First-principles data

gas-phase reaction Pd(allyl)(hfac) → Pd(hfac) + allyl, hfac: hexafluoroacetylacetonato by ωB97M-V//PBE0-D3(BJ) (remark: not checked against measurements; unsure, as CCSD(T) disagrees) => bond-breaking enthalpy at 298 K 277.7 kJ/mol, ΔrG (298 K, 1 bar) 219 kJ/mol, ΔrG (500 K, 1 bar) 178 kJ/mol, ΔrG (700 K, 1 bar) 137 kJ/mol
β-Si3N4(0001) with 6.0 NH2 and 6.0 NH per nm², etch step (*N)2(*NH)SiF + HF(g) → (*N)2SiF2···*NH2 (HF adding across the Si-N back bond (to *NH); biaxially strained by +4%), 1.62 nm² cell by rev-vdW-DF2//r²SCAN+rVV10 (remark: r2SCAN+rVV10 missed its lab check on barriers; a higher saddle may lie on the way) => activation barrier relative to the adsorbed reactants 1.13 eV, transition-state energy minus the sum of the isolated reactant energies 0.46 eV, reverse barrier height 0.35 eV
the reaction Rh(EtCp)* → Rh(cyclo[C(CHCH3)CHCHCHCH])* + H* on Rh(111) precovered with 4.0 N per nm², 1.01 nm² cell by rev-vdW-DF2 => dTS(C-H), breaking bond 1.58 Å, magnitude of the TS imaginary frequency with the slab atoms held fixed 816 1/cm, total net Bader charge of the adsorbed species in the TS geometry 0.48 e, zero-point vibrational energy correction to the forward reaction barrier -0.19 eV
the aqueous cleavage of the Si-N bond of Si(NHSiH3)2(NH2)-NHSiH3 (a cluster model of silicon nitride) by H3PO4, 3 further explicit waters, etchant at 1 mol/L, associative path by ωB97M-V/C-PCM//B3LYP-D4 (remark: this method missed its lab check; ωB97M-V's Si-N barriers are far below those from measured etch rates) => effective activation Gibbs energy at 25 °C (maximum rise above the lowest preceding minimum, reactants included) 36.3 kJ/mol, log10 k (Eyring, per bond, k in s⁻¹, 25 °C, 1 M etchant) 6.4
clean ruthenium (0001) surface, reaction Ru(dmbd)(CO)3 → C9H9O3Ru* + H* (by C-H scission; Ru(dmbd)(CO)3 = tricarbonyl(2,3-dimethylbutadiene)ruthenium) at a full inhibitor layer of butylphosphonic acid (bound by BuPO3H2 → PC4H10O3* + ½ H2; 5.7 per nm²), surface cell area 1.57 nm² by r²SCAN+rVV10 (remark: not checked against measurements; a structure isn't fully relaxed; a surface atom is drawn up, over an unknown barrier; from a constrained structure, not a true saddle; the reference layer relaxed to a lower form) => transition-state level, with the zero of energy at the separated reactants 7.82 eV, activation energy from the adsorbed state 8.31 eV, ΔE‡ shift of the TS level by the inhibitor (inhibited − uninhibited, best site on each) 11.67 eV
wurtzite AlN co-doped with Zn (8.33% of cation sites) and Si (8.33% of cation sites), (0001) film, +3% biaxial strain, one Al40Zn4Si4N48 SQS by DFT-LDA (remark: the same calculation in r2SCAN+rVV10 missed its lab check) => ε∞ perpendicular to c 4.70, high-frequency relative permittivity ε∞ along c 4.89
Re3P4 [C2/m, #12], crystal structure from r²SCAN, cell edges b, c, a in order of increasing length by HSE06 + Boltzmann transport with a constant relaxation time (remark: the same calculation in r2SCAN missed its lab check on Hall coefficients for a constant mean free path; the mean Hall coefficient's sign depends on the scattering that is assumed; so anisotropic that a polycrystal's value can lie far from the mean) => orientationally averaged weak-field ordinary Hall coefficient at 295 K 0.961 ×10⁻¹⁰ m³/C
clean Si(001)-(2×1) surface, band of the Si-Cl stretch of Cl bonded to Si (one mode per cell) at the reacting site after the step SiH3Cl(g) → SiH2Cl* + H* (at the two atoms of one dimer (bare Si and bare Si)), 2.4 nm² surface cell by DFT (PBEsol) (remark: the product may have lower forms) => average length of the stretching bonds 2.079 Å
HfO2(-111) in the monoclinic phase, hydroxylated, with 2.3 atop and 2.3 bridge-site OH per nm² and 1.5 OH per nm² exchanged for F, 1.31 nm² supercell by r²SCAN+rVV10 (remark: from a provisional projection) => pre-modification mean ICOHP of the back bonds to O that survive, at surface Hf that becomes bonded to 1 added F -4.13 eV, mean ICOHP of the intact Hf–O back bonds after modification, for surface Hf bonded to 1 added F -4.14 eV
an O vacancy in amorphous In-Ga-Zn oxide (In:Ga:Zn = 5:1:6), mean over O sites bonded to 1 In + 3 Zn by r2SCAN meta-GGA (remark: a learned potential made the glass; not checked against measurements) => energy offset from the mean O site, q = +2 -0.09 eV
splitting of chemisorbed SiH3Cl into adsorbed SiH3 and a chlorine adatom on Si-terminated NiSi2(111) by RPBE//rev-vdW-DF2 => transition-state energy referenced to the vapour-phase reactant 0.91 eV
sapphire (Al2O3), pair made of a La atom occupying an Al lattice site and a H interstitial defect, net charge -1 e by r2SCAN meta-GGA (remark: such values missed their lab check) => O 1s EB(defective) − EB(pristine) in the initial-state picture for an atom 1.7 Å from the defect centre -1.20 eV, O 1s EB(defective) − EB(pristine) in the initial-state picture for an atom 1.9 Å from the defect centre -1.13 eV, O 1s EB(defective) − EB(pristine) in the initial-state picture for an atom 2.4 Å from the defect centre -0.47 eV, initial-state chemical shift of the O 1s binding energy with respect to the defect-free host, averaged over 2 atoms located 2.5 Å from the center of the defect -0.74 eV, O 1s EB(defective) − EB(pristine) in the initial-state picture for an atom 2.8 Å from the defect centre -0.50 eV, O 1s EB(defective) − EB(pristine) in the initial-state picture for an atom 3.2 Å from the defect centre -0.80 eV